r²SCAN run on Y3MgAl2 (P-3m1) finished: Y 4d partial density of states at the Fermi level per eV per Y atom = 0.73, Al 3p partial density of states at the Fermi level per eV per Al atom = 0.18
r2SCAN shifted to the HSE06 gap run on Ac2Mn2S5 (C2/m) finished: refractive index at 589 nm for light polarized at 26° to b = 2.63, n (λ = 589 nm, E at 45° to a) = 2.64, RI at 589 nm (18° from the c axis) = 2.78
r²SCAN run on B2 ScPt finished: mean Bader atomic volume of scandium = 10.1 Å³, mean Bader atomic volume of platinum = 25.4 Å³
r²SCAN run on Y3AgIn (Cmcm) finished: mean Bader atomic volume of yttrium = 20.9 Å³, mean Bader atomic volume of silver = 32.2 Å³, mean Bader atomic volume of indium = 37.9 Å³
r²SCAN run on Ag2BiF5 (Pnma) finished: formation energy per atom = -1.9 eV/atom
r2SCAN+rVV10 run on C17H9ClN2O2 (P-1) finished: main component Vzz of the EFG tensor at Cl = 34.8 ×10²¹ V/m², EFG asymmetry (Cl) = 0.16, modulus of the chlorine nuclear quadrupole coupling e²Qq/h = 68.7 MHz, highest nuclear quadrupole resonance frequency of chlorine = 34.5 MHz
r2SCAN+SOC run on CsTlCrO4 (P21/m) finished: magnitude of the valence-band spin splitting = 0.00 meV, k-linear spin-splitting coefficient of the valence band = 0.00 eV Å, spin-orbit-induced spin splitting in the conduction band = 0.00 meV, spin-splitting parameter α of the conduction band = 0.00 eV Å
r²SCAN run on SrAgGaGe2 (I-4m2) finished: ratio of absorption cross-section to particle volume for a small sphere suspended in water at wavelengths of 400 to 700 nm = 13 μm²/μm³, ratio of absorption cross-section to particle volume for a small sphere suspended in water at wavelengths of 700 to 1350 nm = 6.2 μm²/μm³
r²SCAN run on W2Rh9Zn (P4/mmm) finished: interband contribution to ε2 at 0.5 eV = 54, interband contribution to ε2 at 0.75 eV = 49, interband contribution to ε2 at 1 eV = 62, interband contribution to ε2 at 1.25 eV = 62, interband contribution to ε2 at 1.5 eV = 53, interband contribution to ε2 at 2 eV = 46
r²SCAN run on YbCo4P12 (Im-3) finished: ratio of absorption cross-section to particle volume for a small sphere suspended in water at wavelengths of 400 to 700 nm = 4.5 μm²/μm³, ratio of absorption cross-section to particle volume for a small sphere suspended in water at wavelengths of 700 to 1350 nm = 5.4 μm²/μm³
r2SCAN+rVV10 run on CsCaSb (P4/nmm) finished: formation energy relative to the convex hull = 0.0 meV/atom, cohesive energy (E_coh) = 2.96 eV/atom, density ρ = 3.83 g/cm³, formation energy E_f calculated with spin–orbit coupling (SOC) = -1.032 eV/atom
r²SCAN run on Nb4Rh3Ir (Pmmm) finished: Nb 4d partial density of states at the Fermi level per eV per Nb atom = 0.96, Rh 4d partial density of states at the Fermi level per eV per Rh atom = 0.43, Ir 5d partial density of states at the Fermi level per eV per Ir atom = 0.40
r²SCAN run on PtAg3Au4 (I4/mmm) finished: formation energy per atom = -0.1 eV/atom
r²SCAN run on Ca2Ir4GeP3 (P-4m2) finished: electronic DOS at the Fermi energy = 0.29 per eV per atom
HSE run on MnHf3Se6 (R-3) finished: computed E_gap = 0.0 eV
r²SCAN run on LaMg4Pd2 (Cmmm) finished: optical dielectric constant (real part, 633 nm) = -13, imaginary part of the relative permittivity at 633 nm = 11
r²SCAN run on Gd3CuGeS7 (P63) finished: computed direct-gap volume deformation potential aV = -1.07 eV, d(log moment)/d(log volume) = 0.01, incompressibility K = 67.2 GPa
r2SCAN+rVV10 run on CsBiBeTe3 (P21/m) finished: average volume per atom = 37 Å³ per atom
r2SCAN+rVV10 run on PbAl2Te4 (P4/nbm) finished: 5p orbital population per Te atom (occupied states) = 4.4, centroid of the occupied Te 5p PDOS (E_VBM = 0) = -2.04 eV
r2SCAN+U run on CoAlTeO6 (C2/c) finished: main component Vzz of the EFG tensor at Co = 20.8 ×10²¹ V/m², EFG asymmetry (Co) = 0.07, modulus of the cobalt nuclear quadrupole coupling e²Qq/h = 212 MHz, highest nuclear quadrupole resonance frequency of cobalt = 45.3 MHz, main component Vzz of the EFG tensor at Al = 0.68 ×10²¹ V/m², EFG asymmetry (Al) = 0.60
r2SCAN+rVV10 run on CsTl3Se2 (C2/m) finished: me* = 0.41 m0
r²SCAN run on Ti10Sn3Bi3 (P-62m) finished: Bader partial charge averaged over Ti sites = 0.95 e, Bader partial charge averaged over Sn sites = -1.66 e, Bader partial charge averaged over Bi sites = -1.51 e
r²SCAN run on Zr3MoRh2 (P-3m1) finished: interband contribution to ε2 at 0.5 eV = 84, interband contribution to ε2 at 0.75 eV = 54, interband contribution to ε2 at 1 eV = 43, interband contribution to ε2 at 1.25 eV = 39, interband contribution to ε2 at 1.5 eV = 38, interband contribution to ε2 at 2 eV = 23
r²SCAN run on CaCo3Rh3As4 (P-6m2) finished: Bader partial charge averaged over Ca sites = 1.36 e, Bader partial charge averaged over Co sites = 0.21 e, Bader partial charge averaged over Rh sites = -0.20 e, Bader partial charge averaged over As sites = -0.34 e